Simulation summary

## the reaction SiBr3* → SiBr2* + Br* on Sc/Si-terminated ScSi(010) (axes c < a < b)
optB88-vdW//rev-vdW-DF2 results
remark: the same calculation in rev-vdW-DF2 missed its lab check; further bonds break past the saddle
transition-state energy relative to the adsorbed reactant: 0.04 eV